Simulation summary

Within r2SCAN+U, copper(II) ultraphosphate (P-1, #2) is found to have a Curie temperature of 1.4 K, a mean field temperature of 3.6 K, a Curie Weiss temperature of 3.6 K and a magnon bandwidth of 3.7 meV.